DFT results

[hybrid DFT (HSE06)] FePt3B2 (space group Fmm2), on the lattice of FeNi3B2: calculated E_g = 0.00 eV